A C atom (in C9H17HfN2; bonded to H, 2 C and Hf; one of 5 alike) of the adsorbed product of the step HfCp(NMe2)3 → Hf(C5H5)(NMe2)2* + NMe2* on bare TiN(100) (coverage 0.86 per nm²) was studied in PBEsol ΔSCF on r2SCAN+rVV10 geometries (remark: its lab check passed, but had no case like this; the program warned about the relaxation's electronic state; the product may have lower forms), where its core-level C 1s binding energy (from the Fermi level, calibrated to one measured line) equals 285.37 eV.
Within harmonic transition-state theory on RPBE//rev-vdW-DF2, the reaction CCHO* + O* → CCO* + OH* on the Ir(211) surface is found to have a log10 of the forward rate constant in s⁻¹ (200 °C, per site at unit coverages) of -0.4, a log10 of the forward rate constant in s⁻¹ (300 °C, per site at unit coverages) of 2.1, a log10 of the forward rate constant in s⁻¹ (400 °C, per site at unit coverages) of 3.8 and a log10 of the backward rate constant in s⁻¹ (300 °C, per site at unit coverages) of 0.5.
The etch step (*Ge)(*GeH)(*Si)Si(OH) + H2O(g) + H2O(g) → (*Ge)(*GeH)Si(OH)2 + *SiH + H2O(g) (H2O breaking the Si-Si back bond, with a second H2O as the proton's relay) on (100)-oriented Si0.5Ge0.5 with a 2×1 surface whose dimer atoms each carry one H (reacting Si initially bonded to O (1.66 Å), Si (2.36 Å), Ge (2.41 Å) and Ge (2.47 Å), breaking the 2.36 Å bond, cell area 1.22 nm²) was studied in r2SCAN+rVV10 (remark: its k-points omit Γ, so the gap may be too wide; one random arrangement of the alloy), where its lowest unoccupied level of the slab (after the step, with any gaseous product gone, relative to vacuum) equals -3.19 eV.
V_O defect in amorphous Ga-Zn oxide, Ga/Zn = 2/1 (realization no. 1 of the 168-atom cell) was studied in r²SCAN (remark: a learned potential made the glass; not checked against measurements; the RPA puts such levels lower in energy), where its transition level below conduction band (+2/0, between each charge's most stable site) equals -0.04 eV.
Within CCSD(T)//ωB97X-D3(BJ), Br atom loss from gaseous CrO2Br2 to form CrO2Br (remark: not checked against measurements; some of this molecule's thresholds have a large triples correction; spin-contaminated) is found to have a bond dissociation energy at 0 K of 2.88 eV.
Within harmonic transition-state theory on RPBE//rev-vdW-DF2, the reaction AlH2(Me-amd)* → AlH(Me-amd)* + H* on Al/Co-terminated CoAl(110) (Me-amd: N,N'-dimethylacetamidinate) is found to have a log10 of the backward rate constant in s⁻¹ (300 °C, per site at unit coverages) of 11.9 and a log10 of the reaction probability per collision from the gas (300 °C) of 0.0.
The band of the scissor of NH2 bonded to Al (4 modes per cell) at the reacting site before the step N-H* + Hf(NMe2)4 → N-Hf(NMe2)3* + HNMe2 on AlN(10-10), with one NH2 on each top Al and one H on each top N (0.9 nm² cell) was studied in GGA-PBEsol, where its harmonic wavenumber (intensity-weighted mean) equals 1493 cm-1.
Within harmonic transition-state theory on optB88-vdW//rev-vdW-DF2, CHCCC* → CHC* + C2* on Mo(110) (remark: the same calculation in rev-vdW-DF2 missed its lab check on barriers) is found to have a log10 of the forward rate constant in s⁻¹ (200 °C) of 7.4, a log10 of the forward rate constant in s⁻¹ (300 °C) of 8.4, a log10 of the forward rate constant in s⁻¹ (400 °C) of 9.1 and a log10 of the backward rate constant in s⁻¹ (300 °C, per site at unit coverages) of -0.3.